First-principles data

- 3C-CSi, substitutional Gd on the Si site (Gd_Si): DD-RSH-CAM (remark: this charge state isn't settled) distance from the Gd atom to its nearest neighbour, C (charge -1) 2.23 Å, displacement of the Gd atom from the lattice site (charge -1) 0.01 Å